Computed values

MgHg2ZnSe4 (R3m) was studied in DFT (PBEsol), where its calculated density equals 6.303 g/cm³, its mean nearest-neighbour (NN) spacing equals 2.548 Å, its unit cell dimension a equals 4.222 Å, its unit-cell edge length c equals 41.31 Å and its ⟨d⟩ from the Se site to its 4 NNs equals 2.587 Å. orthorhombic BaCa3Te4 (Cmmm) was studied in MACE-MPA-0 (machine-learned potential), where its E_f equals -1.7 eV per atom. monoclinic Ag3Rh3Ir6Al4 (Cm) (under 6 GPa pressure) was studied in HSE06 hybrid DFT, where its DOS within ~0.4 eV of EF equals 0.566 states/eV per atom. hexagonal Sc4GaC2Pb (P-6m2) was studied in r2SCAN meta-GGA, where its E_f equals -0.7 eV per atom.